{"formula": "solid Rh2(C11H19N2)4 (C11H19N2 has SMILES CC(C)(C)c1cc(C(C)(C)C)[n-]n1)", "case": "molecular crystal, space group C2/c, Z = 2 in the primitive cell", "xc": "r²SCAN+rVV10//rev-vdW-DF2", "remark": "the same calculation in rev-vdW-DF2 missed its lab check on differences between like compounds; melting and decomposition are ignored", "log10 of the vapor pressure in Pa at 25 °C": -14.2, "log10 of the vapor pressure in Pa at 275 °C": 0.5, "log10 of the vapor pressure in Pa at 325 °C": 1.9, "log10 of the vapor pressure in Pa at 375 °C": 3.1, "sublimation temperature at 1 Torr vapor pressure [K]": 608}
{"formula": "solid Cu3(C9H24N3Si2)2(hmds) (C9H24N3Si2 has SMILES CN(C)C(=N[Si](C)(C)C)[N-][Si](C)(C)C)", "case": "molecular crystal, space group C2/c, 2 formula units per primitive cell", "xc": "rev-vdW-DF2", "remark": "this method missed its lab check on differences between like compounds; melting and decomposition are ignored; this method overstates metal-organics' vapor pressures, on average over tenfold; this functional's sublimation energies depend on the pseudopotentials", "log10 of the vapor pressure in Pa at 25 °C": -11.1, "log10 of the vapor pressure in Pa at 200 °C": 0.0, "log10 of the vapor pressure in Pa at 250 °C": 1.8, "log10 of the vapor pressure in Pa at 300 °C": 3.3, "sublimation temperature at 1 Torr vapor pressure [K]": 533}